Calculated properties

DFT (PBE) run on AlB2N3 (space group Imm2), (100) surface plane, 8.2 Å film finished: average nearest-neighbour interatomic distance = 1.586 Å, slab thickness between the outermost nuclei = 6.945 Å, shortest nearest-neighbor distance = 1.465 Å
MS2 run on antifluorite lithium selenide (space group Fm-3m), (110) surface plane, 4.3 Å film finished: IP = 5.36 eV